Calculated properties

wurtzite AlN (P63mc), interstitial B, charge +3, no free-carrier scattering, averaged over directions / PBEsol (partly with r2SCAN force constants) + T-matrix and Boltzmann transport (remark: the same calculation in r2SCAN missed its lab check on dopants that give free carriers; the defect's scattering is probably a little low; from a small supercell, whose images affect the defect strongly) / lattice contribution to the thermal conductivity at 300 K with 1 × 10¹⁷ defects per cm³ 312 W/(m·K) / κL at 300 K with 1 × 10¹⁸ defects/cm³ 303 W/(m·K) / lattice thermal conductivity at 300 K for a defect concentration of 1 × 10¹⁹ cm⁻³ 244 W/(m·K) / lattice thermal conductivity (LTC) with 1 × 10^20 defects/cm^3 at T = 300 K 118 W/(m·K) / phonon heat conductivity for 1 × 10²¹ defects per cubic centimeter at 300 K 41.9 W/(m·K)